Calculated properties

When an O atom (bonded to 1 In, 1 Ga and 1 Zn; to 2 In, 1 Ga and 1 Zn without the defect; 3.00 Å from the defect) at an O vacancy (charge +2; the missing O was bonded to 3 In and 1 Ga; nearest metals In at 2.2 Å, Ga at 2.2 Å, In at 2.4 Å, In at 2.9 Å and Zn at 3.5 Å) in amorphous InGaZnO₄ is calculated with DFT (r2SCAN) (remark: such values missed their lab check; a learned potential made the glass), the ¹⁷O quadrupolar coupling constant C_Q is 5.08 MHz and the η_Q is 0.30.